Computed values

rev-vdW-DF2//r²SCAN+rVV10 predicts that the reaction O-H* + Si(nPr)Cl3 → O-Si(nPr)Cl2* + HCl (Si(nPr)Cl3 = trichloro(propyl)silane) on amorphous HfO2 with 6.7 OH per nm² (1.19 nm² cell) (remark: not checked against measurements; one patch of a glass that a learned potential made; other bonds change too) has a reaction energy (from the separated reactants to the adsorbed products) of -0.94 eV, a reaction energy (from the separated reactants to the separated products) of -0.69 eV and a desorption energy of the gaseous product of 0.26 eV.